r²SCAN gives Zr₂ZnN in No. 166 a zirconium electric field gradient (Vzz) of 4.91 ×10²¹ V/m², an EFG asymmetry (Zr) of 0.00, an unsigned quadrupole coupling constant (QCC) of Zr of 20.9 MHz, a highest-frequency Zr NQR line of 6.27 MHz, a zinc electric field gradient (Vzz) of -10.5 ×10²¹ V/m² and an EFG asymmetry (Zn) of 0.00.
r2SCAN+rVV10 gives RbZnAlAs₂ in No. 67 a rubidium electric field gradient (Vzz) of 0.43 ×10²¹ V/m², an EFG asymmetry (Rb) of 0.27, an unsigned quadrupole coupling constant (QCC) of Rb of 1.39 MHz, a highest-frequency Rb NQR line of 0.701 MHz, a zinc electric field gradient (Vzz) of -18.1 ×10²¹ V/m² and an EFG asymmetry (Zn) of 0.05.
r²SCAN gives V₂Fe₃Zn in No. 123 a vanadium electric field gradient (Vzz) of 1.25 ×10²¹ V/m², an EFG asymmetry (V) of 0.00, an unsigned quadrupole coupling constant (QCC) of V of 1.57 MHz, a highest-frequency V NQR line of 0.337 MHz, a zinc electric field gradient (Vzz) of -1.67 ×10²¹ V/m² and an EFG asymmetry (Zn) of 0.00.
r²SCAN gives NiRhAl2 in P4/mmm an aluminum electric field gradient (Vzz) of -0.95 ×10²¹ V/m², an EFG asymmetry (Al) of 0.65, an unsigned quadrupole coupling constant (QCC) of Al of 3.36 MHz and a highest-frequency Al NQR line of 0.941 MHz.
r2SCAN+rVV10 predicts that La₂CoGaBi in No. 123 has a lanthanum electric field gradient (Vzz) of 13.0 ×10²¹ V/m², an EFG asymmetry (La) of 0.64, an unsigned quadrupole coupling constant (QCC) of La of 64.6 MHz, a highest-frequency La NQR line of 13.3 MHz, a cobalt electric field gradient (Vzz) of -14.3 ×10²¹ V/m² and an EFG asymmetry (Co) of 0.00.
r2SCAN+rVV10 gives KSnI₂Br in No. 11 a potassium electric field gradient (Vzz) of -0.75 ×10²¹ V/m², an EFG asymmetry (K) of 0.09, an unsigned quadrupole coupling constant (QCC) of K of 1.09 MHz, a highest-frequency K NQR line of 0.546 MHz, a tin electric field gradient (Vzz) of -6.57 ×10²¹ V/m² and an EFG asymmetry (Sn) of 0.06.
r2SCAN+rVV10 gives GaGeAsS in No. 156 a sulfur electric field gradient (Vzz) of -8.42 ×10²¹ V/m², an EFG asymmetry (S) of 0.00, an unsigned quadrupole coupling constant (QCC) of S of 14.1 MHz and a highest-frequency S NQR line of 7.07 MHz.
r²SCAN gives ThAs2 in P4/nmm a thorium electric field gradient (Vzz) of 12.2 ×10²¹ V/m², an EFG asymmetry (Th) of 0.00, an unsigned quadrupole coupling constant (QCC) of Th of 920 MHz and a highest-frequency Th NQR line of 276 MHz.
r2SCAN+rVV10 gives C10H40Mn2N10S6Sn2 in P-1 a manganese electric field gradient (Vzz) of 1.46 ×10²¹ V/m², an EFG asymmetry (Mn) of 0.96, an unsigned quadrupole coupling constant (QCC) of Mn of 11.7 MHz, a highest-frequency Mn NQR line of 3.11 MHz, a tin electric field gradient (Vzz) of 12.1 ×10²¹ V/m² and an EFG asymmetry (Sn) of 0.79.
r2SCAN+U gives CsCrMoF₆ in No. 15 a cesium electric field gradient (Vzz) of -11.1 ×10²¹ V/m², an EFG asymmetry (Cs) of 0.08, an unsigned quadrupole coupling constant (QCC) of Cs of 0.922 MHz, a highest-frequency Cs NQR line of 0.197 MHz, a chromium electric field gradient (Vzz) of -7.12 ×10²¹ V/m² and an EFG asymmetry (Cr) of 0.25.
r²SCAN gives La₄RhZn in No. 216 a rhodium electric field gradient (Vzz) of 10.4 ×10²¹ V/m², an EFG asymmetry (Rh) of 0.00, a zinc electric field gradient (Vzz) of 0.40 ×10²¹ V/m², an EFG asymmetry (Zn) of 0.00, an unsigned quadrupole coupling constant (QCC) of Zn of 1.17 MHz and a highest-frequency Zn NQR line of 0.352 MHz.
r²SCAN gives LaRhPdGa₂ in No. 119 a lanthanum electric field gradient (Vzz) of -9.90 ×10²¹ V/m², an EFG asymmetry (La) of 0.00, an unsigned quadrupole coupling constant (QCC) of La of 49.3 MHz, a highest-frequency La NQR line of 10.6 MHz, a rhodium electric field gradient (Vzz) of -1.83 ×10²¹ V/m² and an EFG asymmetry (Rh) of 0.00.
r²SCAN gives Zr2Cu2Sn in Cmmm a zirconium electric field gradient (Vzz) of -3.97 ×10²¹ V/m², an EFG asymmetry (Zr) of 0.75, an unsigned quadrupole coupling constant (QCC) of Zr of 16.9 MHz, a highest-frequency Zr NQR line of 4.66 MHz, a copper electric field gradient (Vzz) of -4.15 ×10²¹ V/m² and an EFG asymmetry (Cu) of 0.89.
r²SCAN predicts that PdZnAl3 in Cmce has a palladium electric field gradient (Vzz) of -1.93 ×10²¹ V/m², an EFG asymmetry (Pd) of 0.87, an unsigned quadrupole coupling constant (QCC) of Pd of 30.8 MHz, a highest-frequency Pd NQR line of 8.31 MHz, a zinc electric field gradient (Vzz) of 2.90 ×10²¹ V/m² and an EFG asymmetry (Zn) of 0.52.
r²SCAN predicts that La3Ru2Sn3 in C2/m has a ruthenium electric field gradient (Vzz) of 17.0 ×10²¹ V/m², an EFG asymmetry (Ru) of 0.42, an unsigned quadrupole coupling constant (QCC) of Ru of 189 MHz and a highest-frequency Ru NQR line of 54.8 MHz.
r2SCAN+rVV10 gives C₁₂H₆N₂O₄Pb in No. 31 a lead electric field gradient (Vzz) of 2.03 ×10²¹ V/m², an EFG asymmetry (Pb) of 0.31, a nitrogen electric field gradient (Vzz) of -8.12 ×10²¹ V/m², an EFG asymmetry (N) of 0.17, an unsigned quadrupole coupling constant (QCC) of N of 4.01 MHz and a highest-frequency N NQR line of 3.18 MHz.